Computed values

Tl2WF6 [P-3m1] | DFT (r2SCAN) | atomic volume: 16.7 Å³ per atom
CsRb2CdF5 [Immm], -0.75% biaxial strain in the (100) plane | DFT (r2SCAN) | atomic volume: 20.7 Å³ per atom
LiSc2CSn [P4/mmm] | DFT-PBEsol | E_form: -0.51 eV per atom
Mg4Zn2S3Te3 [P3m1] | DFT (LDA) | computed minimum vertical band gap: 1.252 eV